DFT results

TaB2 (tantalum diboride) in I41/amd, (100) facet, 7.9 Å film
functional: HISS
remark: doubtful: it includes the strain energy of another functional's geometry
surface energy: 2.71 J/m2

tetragonal zinc orthotitanate, sulfur substituting for oxygen (S_{O}) (next to 1 Ti and 3 Zn), 1 in 16
functional: MACE-MPA-0 (machine-learned potential)
substitution energy: 2.93 eV

BeGeP2 in Fdd2
functional: evGW@r2SCAN
onset of strong absorption (10 per μm): 3.213 eV
reflectance at 589 nm: 28.88 %
refractive index at 589 nm: 3.323
extinction coefficient at 589 nm: 0.000
refractive index at 193 nm: 2.128
extinction coefficient at 193 nm: 3.123

SnGeSb4Te8 in C2/m, sheet, 2 layers
functional: HSE06@PBE
electron affinity: 4.04 eV